r²SCAN run on Ag2 Ca1 O12 V4(100) in P4/nbm finished: surface formation energy = 0.61 J/m^2
r²SCAN run on Al2 Cu1 N4 P1(110) in Pmn2₁ finished: ionization energy = 4.70 eV
band alignment in G0W0 (on r²SCAN's bands) run on ordered Rb₀.₅K₀.₅LiO(001) in P4/nmm finished: IP (G0W0, most stable surface) = 2.87 eV, electron affinity χ at the G_0W_0 level = -1.96 eV
HSE run on Ba2 Be2 O6 Zr1 in C2/m finished: calculated smallest valence-to-conduction band separation at the same k-point = 5.95 eV
HSE run on lithium strontium germanate (Li₂SrGeO₄) in P3₁21 finished: calculated electronic band gap = 5.79 eV
GGA-PBEsol run on Cs3Nb8O12 in I4mm finished: shear modulus μ = 52 GPa, E-modulus = 131 GPa
r²SCAN run on Co2 N2 Na1 Th1 in P4₂/nnm finished: mass per unit volume = 7.44 g cm⁻³, cohesive energy = 4.89 eV per atom, Fermi-level density of states = 0.341 per eV per atom
r²SCAN run on Cu1 Ga2 Li1 O4 in P3̄m1 finished: enthalpy of formation = -1.84 eV per atom
r²SCAN run on Al3 C5 Zr3 in P6₃/mmc, neutral vacancy on the Al sublattice (V_Al), μ_Al at the Al-rich limit finished: defect formation enthalpy ΔH_f = 3.12 eV
r²SCAN+rVV10 run on As3 Ba4 Cs1 Li3 in P6̄m2 finished: mass per unit volume = 3.88 g cm⁻³, ΔE vs. competing phases = 18 meV atom⁻¹, cohesive energy = 3.11 eV per atom, Fermi-level density of states = 0.20 per eV per atom
r²SCAN run on ScAsS in P4/nmm, (110) surface finished: surface formation energy = 0.63 J/m^2
r²SCAN run on Be2 Ru1 in P6̄2m finished: enthalpy of formation = 0.02 eV per atom
r²SCAN+rVV10 run on CsRbS4 in I-42d finished: enthalpy of formation = -0.83 eV per atom
r²SCAN run on Ga1 Na1 S4 Y4(001) in I4/m (remark: on (001), with the saddle 0.20 eV below the gas) finished: r2SCAN activation energy for NH₃ dissociation from the gas phase = 0.00 eV
r²SCAN run on B14 Li2 Na1 Ti6 in R3̄m finished: enthalpy of formation = -0.90 eV per atom
r²SCAN run on K1 O4 Rh2 in Pmmn finished: calculated electronic band gap = 0.00 eV